Simulation summary

Compound  Symmetry  System  Functional  Remark  Result  experiment
(100)-oriented ordered W0.5Mo0.5 surface  #65  7.9 Å film  PBE  -  D(E) averaged from about 0.2 eV below to about 0.2 eV above EF 1.291 states/eV per atom  -
ruthenium nickel germanide (RuNiGe2)  #123  (110) surface, 8.5 Å film  r²SCAN  -  D(E) averaged from about 0.2 eV below to about 0.2 eV above EF 0.629 states/eV per atom  -
La-Co compound La2Co3  #64  (110) surface, 6.4 Å film  PBEsol  -  D(E) averaged from about 0.2 eV below to about 0.2 eV above EF 1.099 states/eV per atom; spin polarisation of the electronic states near the Fermi level -33.01 %; largest local spin magnetic moment μ_spin 1.271 μ_B  -
WC-type niobium nitride  -  -  PBEsol  -  D(E) averaged from about 0.2 eV below to about 0.2 eV above EF 0.118 states/eV per atom  -
TiNb2MoN4  P-6m2  (11-20) surface, 4.4 Å film  r²SCAN  -  D(E) averaged from about 0.2 eV below to about 0.2 eV above EF 0.464 states/eV per atom  -
Ag-In compound Ag2In3  #164  -  PW91  -  D(E) averaged from about 0.2 eV below to about 0.2 eV above EF 0.397 states/eV per atom  -
Mg-Ag compound Mg2Ag  -  thin (001)-oriented layer, about 10 Å thick, with Cd for the outermost Mg  PBE+D4  doubtful  D(E) averaged from about 0.2 eV below to about 0.2 eV above EF 0.375 states/eV per atom  -
Ni-Al compound NiAl5  #10  (001) surface, 13.1 Å film  PBEsol  doubtful: the cells may differ in a second way, such as a distortion that only some of them made, so their differences needn't come from the stated change  D(E) averaged from about 0.2 eV below to about 0.2 eV above EF 0.462 states/eV per atom  -
boron nitride  -  thin (110)-oriented layer, about 8 Å thick, with In for the outermost B  LDA  -  D(E) averaged from about 0.2 eV below to about 0.2 eV above EF 0.264 states/eV per atom  -
alpha-iron  -  -  WC  -  D(E) averaged from about 0.2 eV below to about 0.2 eV above EF 0.969 states/eV per atom; avg. Fermi velocity vF 4.030 10⁵ m/s; spin polarisation of the electronic states near the Fermi level 46.40 %; largest local spin magnetic moment μ_spin 2.188 μ_B  ordered moment 2.2 μB (bcc, for Fe, 0 K, neutron diffraction)
rock-salt HfC  Fm-3m  (110) surface, 6.5 Å film  PBE  -  D(E) averaged from about 0.2 eV below to about 0.2 eV above EF 0.270 states/eV per atom  -
TaGeC2  P63mc  -  PBE  -  D(E) averaged from about 0.2 eV below to about 0.2 eV above EF 0.306 states/eV per atom  -
WMoSi4  C2/m  (110) surface, 8.9 Å film  AM05  -  D(E) averaged from about 0.2 eV below to about 0.2 eV above EF 0.455 states/eV per atom  -
TaWN2  P-6m2  (11-20) surface, 5.8 Å film  r²SCAN  -  D(E) averaged from about 0.2 eV below to about 0.2 eV above EF 0.566 states/eV per atom  -
Ba-Mn-Au compound BaMnAu2  #123  (110) surface, 7.3 Å film  PBEsol  -  D(E) averaged from about 0.2 eV below to about 0.2 eV above EF 0.651 states/eV per atom; spin polarisation of the electronic states near the Fermi level -42.91 %; largest local spin magnetic moment μ_spin 4.039 μ_B  -
Ru-Ga compound Ru3Ga  #194  (0001) surface, 8.6 Å film  LDA (VWN)  -  D(E) averaged from about 0.2 eV below to about 0.2 eV above EF 1.366 states/eV per atom  -